Zr$_2$MgAl (Pmmm) by SevenNet-0 (machine-learned potential) (remark: doubtful: it relaxed to a cell whose proportions differ from the given one's by over 8%) => VRH shear modulus G 23.34 GPa, isotropic Young's modulus in the Voigt–Reuss–Hill (VRH) scheme 63.76 GPa, Poisson's ratio (Hill) 0.366, longitudinal sound speed in the polycrystalline material 4.854 km s⁻¹, v$_t$ (polycrystal) 2.232 km s⁻¹, elastic-constant Debye temperature T$_D$ 272.7 K
MoCo8 (I4/mmm) by PET-OMat-S (machine-learned potential) => VRH shear modulus G 95.93 GPa, isotropic Young's modulus in the Voigt–Reuss–Hill (VRH) scheme 243.7 GPa, single-crystal elastic constant C11 338.2 GPa, single-crystal elastic constant C12 46.80 GPa, single-crystal elastic constant C13 141.8 GPa, single-crystal elastic constant C33 252.2 GPa
LaLuO$_3$ (P$\bar{6}$m2) by SevenNet-l3i5 (machine-learned potential) => VRH shear modulus G 35.85 GPa, isotropic Young's modulus in the Voigt–Reuss–Hill (VRH) scheme 96.22 GPa, single-crystal elastic constant C11 139.4 GPa, single-crystal elastic constant C12 92.40 GPa, single-crystal elastic constant C13 39.27 GPa, single-crystal elastic constant C33 314.8 GPa
CaScCu$_2$Ga$_2$ (P$\bar{3}$m1) by MACE-MPA-0 (machine-learned potential) => VRH shear modulus G 34.76 GPa, isotropic Young's modulus in the Voigt–Reuss–Hill (VRH) scheme 85.84 GPa, single-crystal elastic constant C11 136.9 GPa, single-crystal elastic constant C12 44.85 GPa, single-crystal elastic constant C13 23.88 GPa, single-crystal elastic constant C33 65.77 GPa
MoCoNi2Al2 (I4/mmm) by EAM (force field) => VRH shear modulus G 34.26 GPa, isotropic Young's modulus in the Voigt–Reuss–Hill (VRH) scheme 92.34 GPa, maximum phonon frequency at Γ (simulation cell) 300.6 cm⁻¹, mixing energy relative to MoNi$_3$Al$_2$ and MoCo$_3$Al$_2$ in the P4/mmm structure -0.962 meV per atom, Poisson's ratio (Hill) 0.348, longitudinal sound speed in the polycrystalline material 4.737 km s⁻¹
Al$_4$Se$_3$S$_3$ (Cm) by rVV10 => VRH shear modulus G 21.64 GPa, isotropic Young's modulus in the Voigt–Reuss–Hill (VRH) scheme 55.28 GPa, maximum phonon frequency at Γ (simulation cell) 480.9 cm⁻¹, mixing energy relative to Al$_2$Se$_3$ and Al$_2$S$_3$ in the P3m1 structure 12.78 meV per atom, Poisson's ratio (Hill) 0.277
ZnSnSe$_3$ (R$\bar{3}$) by DFT (PBEsol) => VRH shear modulus G 14.09 GPa, isotropic Young's modulus in the Voigt–Reuss–Hill (VRH) scheme 36.81 GPa, single-crystal elastic constant C11 107.9 GPa, single-crystal elastic constant C12 41.80 GPa, single-crystal elastic constant C13 13.45 GPa
Au$_2$AgZn (P4/mmm) by PET-OMAD-S (machine-learned potential) => VRH shear modulus G 26.08 GPa, isotropic Young's modulus in the Voigt–Reuss–Hill (VRH) scheme 73.41 GPa, single-crystal elastic constant C11 150.3 GPa, single-crystal elastic constant C12 120.3 GPa, single-crystal elastic constant C13 124.9 GPa, single-crystal elastic constant C33 149.1 GPa